Simulation summary

compound & symmetry & functional & hole mass (in the ab plane) [m_e] & hole mass (along c) [m_e] \\
\hline
Er2GeCl2 & P-3m1 & r2SCAN+rVV10 & 0.64 & 18 \\